DFT results

- FeSi-type RuSi, interstitial silver (Ag_i): DD-RSH-CAM (remark: the guest may have taken a host atom's site) distance from the Ag atom to its nearest neighbour, Si (charge +1) 2.28 Å